Calculated properties

With revPBE, we obtain for zircon-type VYO4 (remark: the highest polar mode's) a TO phonon at Γ of 774 cm⁻¹.
With HSEsol, we obtain for zircon-type VNdO4 (remark: the highest polar mode's) a TO phonon at Γ of 836 cm⁻¹.
Calculations on rock-salt LiCl (Fm-3m) with HSE06+D3 yield a TO phonon at Γ of 224 cm⁻¹. Experimentally, LiCl (Fm-3m) has a zone-centre TO phonon of 191 cm⁻¹ (table mostly at 300 K).
With BLYP, we obtain for cubic perovskite CoRbF3 (remark: the highest polar mode's) a TO phonon at Γ of 311 cm⁻¹.
Calculations on the silver tungsten oxide Ag2WO4 (Pnn2) with r2SCAN+D4 (remark: the highest polar mode's) yield a TO phonon at Γ of 889 cm⁻¹.
With RPBE, we obtain for CsCl-type CsBr (Pm-3m) a TO phonon at Γ of 36.6 cm⁻¹. When it is measured, the zone-centre TO phonon is 74 cm⁻¹ (CsCl structure, 300 K, inelastic neutron scattering).
Calculations on zincblende BP (F-43m) with r2SCAN+D4 yield a TO phonon at Γ of 828 cm⁻¹. In experiments on it, the zone-centre TO phonon is 98.8 meV.
Calculations on LiNiPO4 (Pnma) with BLYP (remark: the highest polar mode's) yield a TO phonon at Γ of 1052 cm⁻¹.
Calculations on rocksalt NbC with vdW-DF-cx yield a TO phonon at Γ of 539 cm⁻¹. When NbC (Fm-3m) is measured, the zone-centre TO phonon is 17 THz, or 567 cm⁻¹ (zone-centre optical mode, TO and LO not distinguished).
Calculations on NaI (Fm-3m) with AM05 yield a TO phonon at Γ of 103 cm⁻¹. In experiments on NaI (Fm-3m), the zone-centre TO phonon is 117 cm⁻¹ (infrared reflectivity oscillator fit).
Calculations on the potassium lead chloride KPb2Cl5 (P2_1/c) with revPBE (remark: the highest polar mode's) yield a TO phonon at Γ of 204 cm⁻¹.
Calculations on zincblende SiC with BEEF-vdW yield a TO phonon at Γ of 779 cm⁻¹. In experiments on it, the zone-centre TO phonon is 796 cm⁻¹ (3C, bulk value).